amorphous In-Ga-Zn oxide (In:Ga:Zn = 1:4:1), O atom (bonded to 3 Ga; 2.95 Å from the defect) at an O vacancy with one H 2.6 Å away (charge -1; as H on metal; the missing O was bonded to 1 In and 2 Ga; the metals nearest to the vacant site are Ga at 1.4 Å, In at 1.9 Å, Ga at 2.1 Å, Zn at 3.1 Å and Ga at 3.4 Å) | DFT (r2SCAN) (remark: such values missed their lab check; a learned potential made the glass; metals trap two of the electrons, and in HSE06 such forms are almost never as stable as charge +1) | electric quadrupole coupling constant C_Q of the O-17 nucleus 6.15 MHz | EFG tensor asymmetry 0.28
amorphous indium zinc oxide with an atomic In:Zn ratio of 1:2, O atom (bonded to 2 In and 2 Zn at 1.97 to 2.27 Å), no defects, quench #5 | r2SCAN with semicore states (remark: such values missed their lab check; a learned potential made the glass) | electric quadrupole coupling constant C_Q of the O-17 nucleus 3.24 MHz
a-InGaZnO4 at a low density of 4.75 g/cm³, O atom (bonded to 2 In and 1 Ga; 3.06 Å from the defect) at an O vacancy holding one H (charge +1; as H on metal; the missing O was bonded to 2 In and 1 Ga; nearest metals Ga at 1.7 Å, In at 2.2 Å, In at 2.3 Å, Ga at 3.0 Å and Zn at 3.1 Å) | HSE06 on r2SCAN geometries (remark: such values missed their lab check; a learned potential made the glass) | electric quadrupole coupling constant C_Q of the O-17 nucleus 5.63 MHz
amorphous indium gallium oxide with an atomic In:Ga ratio of 2:1, O atom (bonded to 2 In and 2 Ga at 1.91 to 2.42 Å), no defects, quench #4 | r2SCAN with semicore states (remark: such values missed their lab check; a learned potential made the glass) | electric quadrupole coupling constant C_Q of the O-17 nucleus 3.09 MHz
amorphous In-Ga-Zn oxide (In:Ga:Zn = 1:3:2), O atom (bonded to 2 Ga and 1 Zn; 2.60 Å from the defect) at an O vacancy with one H 2.5 Å away (charge -1; as H on metal; the missing O was bonded to 2 In, 1 Ga and 1 Zn; the metals nearest to the vacant site are In at 1.8 Å, In at 1.9 Å, Ga at 2.3 Å, Zn at 2.5 Å and Zn at 3.7 Å) | DFT (r2SCAN) (remark: such values missed their lab check; a learned potential made the glass; metals trap two of the electrons, and in HSE06 such forms are almost never as stable as charge +1) | electric quadrupole coupling constant C_Q of the O-17 nucleus -4.63 MHz | EFG tensor asymmetry 0.79
amorphous gallium zinc oxide with an atomic Ga:Zn ratio of 5:1, O atom (bonded to 3 Ga; 2.92 Å from the defect) at an O vacancy with one H 3.9 Å away (charge +1; as H on metal; the missing O was bonded to 3 Ga; the metals nearest to the vacant site are Ga at 1.8 Å, Ga at 2.1 Å, Ga at 2.4 Å, Ga at 2.9 Å and Ga at 3.2 Å) | HSE06 on r2SCAN geometries (remark: such values missed their lab check; a learned potential made the glass) | electric quadrupole coupling constant C_Q of the O-17 nucleus 6.77 MHz
amorphous indium gallium oxide with an atomic In:Ga ratio of 1:5, O atom (bonded to 4 In at 2.08 to 2.55 Å), no defects, quench #3 | LAK on r2SCAN geometries (remark: such values missed their lab check; a learned potential made the glass; the sign means little, as η is near 1) | electric quadrupole coupling constant C_Q of the O-17 nucleus -3.72 MHz
amorphous gallium zinc oxide with an atomic Ga:Zn ratio of 1:1, O atom (bonded to 2 Ga and 1 Zn; 3.28 Å from the defect) at an O vacancy with one H 2.2 Å away (charge -1; as H on metal; the missing O was bonded to 2 Ga and 2 Zn; the metals nearest to the vacant site are Ga at 1.4 Å, Ga at 1.6 Å, Zn at 2.1 Å, Zn at 2.6 Å and Zn at 2.7 Å) | DFT (r2SCAN) (remark: such values missed their lab check; a learned potential made the glass; metals trap two of the electrons) | electric quadrupole coupling constant C_Q of the O-17 nucleus 4.99 MHz | EFG tensor asymmetry 0.46
In-Ga-Zn oxide (amorphous, 2:3:1 metal atomic ratio), O atom (bonded to 2 In and 1 Ga; 2.71 Å from the defect) at interstitial H (charge +1; as a hydroxyl; nearest metals Zn at 2.3 Å, Ga at 2.6 Å, In at 2.6 Å, In at 2.7 Å and Ga at 2.9 Å) | HSE06 on r2SCAN geometries (remark: such values missed their lab check; a learned potential made the glass) | electric quadrupole coupling constant C_Q of the O-17 nucleus 5.21 MHz
amorphous In-Zn oxide (In:Zn = 5:1), O atom (bonded to 3 In and 1 Zn; 3.41 Å from the defect) at interstitial H (charge -1; as a hydroxyl; nearest metals In at 2.6 Å, In at 2.6 Å, In at 2.7 Å, Zn at 2.9 Å and In at 2.9 Å) | DFT (r2SCAN) (remark: such values missed their lab check; a learned potential made the glass; it may ionize in a larger cell; metals trap two of the electrons, and in HSE06 such forms are almost never as stable as charge +1; includes a lasting rearrangement of the glass) | electric quadrupole coupling constant C_Q of the O-17 nucleus 2.95 MHz | EFG tensor asymmetry 0.38
In-Ga-Zn oxide (amorphous, 5:1:6 metal atomic ratio), O atom (bonded to 1 In and 3 Zn; 2.90 Å from the defect) at an O vacancy with one H 2.7 Å away (charge -1; as H on metal; the missing O was bonded to 1 In and 3 Zn; the metals nearest to the vacant site are Zn at 1.6 Å, Zn at 1.8 Å, In at 2.0 Å, Zn at 2.2 Å and Zn at 3.1 Å) | HSE06 on r2SCAN geometries (remark: such values missed their lab check; a learned potential made the glass; it may ionize in a larger cell; metals trap two of the electrons, and in HSE06 such forms are almost never as stable as charge +1) | electric quadrupole coupling constant C_Q of the O-17 nucleus -2.90 MHz
In-Ga-Zn oxide (amorphous, 3:1:1 metal atomic ratio), O atom (bonded to 3 In and 1 Ga; to 2 In and 1 Ga without the defect; 2.64 Å from the defect) at interstitial H (charge -1; as H on metal; nearest metals In at 1.9 Å, In at 2.0 Å, Zn at 2.7 Å, Ga at 2.9 Å and In at 3.4 Å) | HSE06 on r2SCAN geometries (remark: such values missed their lab check; a learned potential made the glass; usually not the lowest form at this charge) | electric quadrupole coupling constant C_Q of the O-17 nucleus -3.40 MHz
amorphous In-Ga-Zn oxide (In:Ga:Zn = 1:3:6), O atom (bonded to 1 In and 3 Zn; 2.70 Å from the defect) at an O vacancy holding one H (charge +1; as H on metal; the missing O was bonded to 3 In and 1 Zn; nearest metals In at 2.2 Å, In at 2.5 Å, Zn at 2.5 Å, In at 2.5 Å and In at 3.0 Å) | LAK on r2SCAN geometries (remark: such values missed their lab check; a learned potential made the glass) | electric quadrupole coupling constant C_Q of the O-17 nucleus -2.21 MHz
amorphous gallium zinc oxide with an atomic Ga:Zn ratio of 2:1, O atom (bonded to 3 Ga; 2.68 Å from the defect) at an O vacancy holding one H (charge +1; as H on metal; the missing O was bonded to 2 Ga and 1 Zn; nearest metals Zn at 1.7 Å, Ga at 1.8 Å, Ga at 3.1 Å, Ga at 3.3 Å and Ga at 3.3 Å) | DFT (r2SCAN) (remark: such values missed their lab check; a learned potential made the glass) | electric quadrupole coupling constant C_Q of the O-17 nucleus 6.26 MHz | EFG tensor asymmetry 0.35
am-In2O3, O atom (bonded to 4 In at 2.16 to 2.23 Å) (the higher in coupling of 2 such), no defects, quench #7 | LAK on r2SCAN geometries (remark: such values missed their lab check; a learned potential made the glass; the sign means little, as η is near 1) | electric quadrupole coupling constant C_Q of the O-17 nucleus -1.59 MHz
In-Ga-Zn oxide (amorphous, 2:1:3 metal atomic ratio), O atom (bonded to 4 In; 3.78 Å from the defect) at an O vacancy holding one H (charge -1; as H on metal; the missing O was bonded to 1 In and 2 Zn; nearest metals Zn at 1.2 Å, In at 1.8 Å, Zn at 2.0 Å, Zn at 3.2 Å and Zn at 3.3 Å) | LAK on r2SCAN geometries (remark: such values missed their lab check; a learned potential made the glass; it may ionize in a larger cell; metals trap two of the electrons, and in HSE06 such forms are almost never as stable as charge +1) | electric quadrupole coupling constant C_Q of the O-17 nucleus -3.03 MHz
In-Ga-Zn oxide (amorphous, 4:1:1 metal atomic ratio), O atom (bonded to 2 In, 1 Ga and 1 Zn at 1.99 to 2.17 Å), no defects, quench #5 | r2SCAN with semicore states (remark: such values missed their lab check; a learned potential made the glass; the sign means little, as η is near 1) | electric quadrupole coupling constant C_Q of the O-17 nucleus -1.99 MHz
In-Ga-Zn oxide (amorphous, 3:2:1 metal atomic ratio), O atom (neighbours Ga at 1.86 Å (which has 4 O), Ga at 1.94 Å (5 O), Zn at 2.05 Å (5 O), In at 2.36 Å (6 O); 2.26 Å from the defect) at an O vacancy (charge +2; the missing O was bonded to 1 In, 2 Ga and 1 Zn; nearest metals In at 2.3 Å, Ga at 2.3 Å, Ga at 2.4 Å, Zn at 2.9 Å and Ga at 3.0 Å) | HSE06 on r2SCAN geometries (remark: such values missed their lab check; a learned potential made the glass) | electric quadrupole coupling constant C_Q of the O-17 nucleus 3.49 MHz | EFG tensor asymmetry 0.82
amorphous indium zinc oxide with an atomic In:Zn ratio of 2:1, O atom (bonded to 2 In and 1 Zn at 1.94 to 2.08 Å), no defects, quench #6 | r2SCAN with semicore states (remark: such values missed their lab check; a learned potential made the glass) | electric quadrupole coupling constant C_Q of the O-17 nucleus 4.88 MHz
amorphous indium gallium oxide with an atomic In:Ga ratio of 3:1, O atom (bonded to 2 In and 2 Ga; 3.42 Å from the defect) at an O vacancy (charge +2; the missing O was bonded to 3 In and 1 Ga; nearest metals In at 2.2 Å, Ga at 2.2 Å, In at 2.3 Å, In at 2.5 Å and In at 3.3 Å) | LAK on r2SCAN geometries (remark: such values missed their lab check; a learned potential made the glass; the structure isn't a minimum in HSE06) | electric quadrupole coupling constant C_Q of the O-17 nucleus -1.01 MHz
amorphous indium gallium oxide with an atomic In:Ga ratio of 1:2, O atom (bonded to 1 In and 2 Ga; 2.66 Å from the defect) at an O vacancy (charge 0; the missing O was bonded to 3 Ga; nearest metals Ga at 1.5 Å, In at 2.2 Å, Ga at 2.8 Å, Ga at 2.9 Å and Ga at 3.4 Å) | DFT (r2SCAN) (remark: such values missed their lab check; a learned potential made the glass) | electric quadrupole coupling constant C_Q of the O-17 nucleus 4.88 MHz | EFG tensor asymmetry 0.83
In-Ga-Zn oxide (amorphous, 1:2:1 metal atomic ratio), O atom (bonded to 3 Ga and 1 Zn at 1.89 to 2.15 Å), no defects, quench #7 | LAK on r2SCAN geometries (remark: such values missed their lab check; a learned potential made the glass) | electric quadrupole coupling constant C_Q of the O-17 nucleus 3.12 MHz
amorphous indium gallium oxide with an atomic In:Ga ratio of 1:1, O atom (bonded to 1 In and 2 Ga; 3.27 Å from the defect) at an O vacancy with one H 2.1 Å away (charge -1; as H on metal; the missing O was bonded to 3 Ga; the metals nearest to the vacant site are Ga at 1.7 Å, In at 1.7 Å, Ga at 2.7 Å, Ga at 3.3 Å and Ga at 3.4 Å) | DFT (r2SCAN) (remark: such values missed their lab check; a learned potential made the glass; metals trap two of the electrons, and in HSE06 such forms are almost never as stable as charge +1; includes a lasting rearrangement of the glass) | electric quadrupole coupling constant C_Q of the O-17 nucleus 4.86 MHz | EFG tensor asymmetry 0.53
amorphous indium zinc oxide with an atomic In:Zn ratio of 1:5, O atom (bonded to 1 In and 3 Zn; 2.53 Å from the defect) at an O vacancy holding two H (charge 0; as two H on metals; the missing O was bonded to 2 In and 2 Zn; nearest metals Zn at 2.1 Å, Zn at 2.1 Å, In at 2.2 Å, In at 2.8 Å and Zn at 3.2 Å) | HSE06 on r2SCAN geometries (remark: such values missed their lab check; a learned potential made the glass) | electric quadrupole coupling constant C_Q of the O-17 nucleus 2.22 MHz